Computed values

Q: What does r²SCAN give for interstitial Zn in α-Si3N4 (P31c)?
A: The Bader charge on Zn for defect charge state q = +2 is 1.21 e, the Bader charge on Zn for defect charge state q = +1 is 0.66 e and the Bader charge on Zn for defect charge state q = 0 is 0.10 e.

Task: estimate the r2SCAN+rVV10 result for a top Zn atom (originally bonded to 3 O) carrying 2 Cl and 1 NMe3 (the surface has 2 H on its O atoms) on bare (10-10) face of hexagonal wurtzite ZnO (cell area 1.34 nm²) (remark: a state may be metastable).
Answer: Zn Bader charge 1.25 e, summed ligand Bader charge -1.19 e, displacement of the Zn atom toward the vacuum 1.84 Å, minimum bond length of the Zn atom to the surface 2.06 Å and remaining back-bond count of the Zn atom to the surface 2

Q: What does r²SCAN give for zinc in an interstitial position in B-Ta2O5 (#15)?
A: The Bader charge on Zn for defect charge state q = +2 is 1.37 e.

Q: What does r2SCAN+rVV10 give for a top Zn atom (originally bonded to 4 Cl) carrying 2 C2H5 (the surface has 2 Cl fewer) on delta-ZnCl2 (100) (cell area 1.82 nm²) (remark: a state may be metastable)?
A: The Zn Bader charge is 1.02 e, the summed ligand Bader charge is -0.73 e, the displacement of the Zn atom toward the vacuum is 0.24 Å, the minimum bond length of the Zn atom to the surface is 2.31 Å and the remaining back-bond count of the Zn atom to the surface is 2.

Task: estimate the r2SCAN+rVV10 result for Zn on Mo's site in 2H-MoSe2 (P63/mmc).
Answer: Bader charge on Zn for defect charge state q = +1 0.77 e and Bader charge on Zn for defect charge state q = -2 0.84 e

Task: estimate the r²SCAN result for zinc in an interstitial position in cubic BAs (#216).
Answer: Bader charge on Zn for defect charge state q = +2 0.84 e, Bader charge on Zn for defect charge state q = +1 0.66 e and Bader charge on Zn for defect charge state q = 0 0.51 e

Task: estimate the r²SCAN result for zinc on the zirconium site in Hf1 O4 Zr1 (#65).
Answer: Bader charge on Zn for defect charge state q = +3 1.35 e, Bader charge on Zn for defect charge state q = +2 1.36 e and Bader charge on Zn for defect charge state q = -2 1.41 e